Computed values

According to mBEEF, monoclinic MoTi3Hf2Si4 (Pm, no. 6) has a volume of 16 Å³/atom.